First-principles data

ZrTa5Mo6 (Immm) by r²SCAN -> formation energy -0.14 eV per atom
Na₂AgPdO₄ (P2/m) by r²SCAN -> formation energy -0.94 eV per atom
CrCuAu6 (P4/mmm) by r²SCAN -> formation energy -0.04 eV per atom
NaAgCd₂Cl₆ (C2/c) by r²SCAN+rVV10 -> formation energy -1.35 eV per atom
Rh₂TiIn (P4/mmm) by r²SCAN -> formation energy -0.73 eV per atom
Gd₃CBr₅ (P1̄) by r²SCAN+rVV10 -> formation energy -1.79 eV per atom
disilver chromate (Fddd) by r²SCAN -> formation energy -1.16 eV per atom [experimental value: Ag2CrO4 (orthorhombic, Pnma): formation enthalpy -721.3 kJ/mol (298 K)]
MnFe₂Cl₈ (C2/m) by r²SCAN+U+rVV10 -> formation energy -1.16 eV per atom